Computed values

cubic zinc nitride was studied in r2SCANh, where its total magnetic moment per atom equals 0.0 μB/atom.